crystal  symmetry  system  theory  remark  ¹¹⁵In HFC tensor principal value closest to zero [MHz]  principal ¹¹⁵In hyperfine coupling constant of intermediate magnitude [MHz]  largest-magnitude principal value of the ¹¹⁵In hyperfine tensor [MHz]
bixbyite In2O3  No. 206  Ti–Zn complex (Ti_In–Zn_In), charge +1, spin 1/2, on the In site with 6 O at a mean 2.19 Å and the In site with 6 O at a mean 2.19 Å, about C1 symmetry, nucleus: In with 6 O at 2.12 to 2.29 Å, 4.79 Å from the atom with the most spin  HSE06  a lower, rearranged state exists; the isotropic part lacks core polarization  -40.2  -44.6  -44.8